Computed values

Task: estimate the r2SCAN meta-GGA result for the Pt_{Al} defect (site 4 of 7) in MoAl4 (Cm, no. 8) (1 in 24).
Answer: length of lattice vector a 5.224 angstrom, cell parameter along the b axis 17.71 angstrom, cell parameter along the c axis 5.165 angstrom, ⟨d_NN⟩ (dopant site, 10-fold coordination) 2.715 angstrom and atomic volume change ΔΩ/Ω_0 -0.617 %

Task: estimate the r2SCAN meta-GGA result for the In_{Cd} defect (next to 4 S) in Pb3Cd3S4Se2 (Cm, no. 8) (1 in 9).
Answer: calculated width of the largest electronic gap close to E_F 0.786 eV and calculated HOMO-LUMO energy gap ΔE_HL 0.000 eV